First-principles data

## tetragonal strontium hafnate, -1.6% (001) biaxial strain
DFT-PBE results
mean atomic volume: 14 A^3/atom

## Ge2N2O (space group Cmc2_1, orthorhombic)
DFT-PBEsol results
computed band gap Eg: 2.6 eV